DFT results

Task: estimate the GGA-PBEsol result for FeIrRhGe in F-43m (remark: without LO-TO splitting).
Answer: highest zone-center phonon 216 cm-1

Task: estimate the GGA-PBEsol result for monoclinic IrAgCu<sub>3</sub> in Cm (under biaxial strain of +3.6% in the (001) plane, other dimensions fixed) (remark: without LO-TO splitting).
Answer: highest zone-center phonon 225 cm-1

Task: estimate the N12 result for tetragonal CdHg<sub>4</sub>Se<sub>5</sub> in I-4 (remark: without LO-TO splitting).
Answer: highest zone-center phonon 176 cm-1

Task: estimate the r²SCAN result for PtLiAgSb in F-43m (on the lattice of PtPdAgSb) (remark: without LO-TO splitting).
Answer: highest zone-center phonon 286 cm-1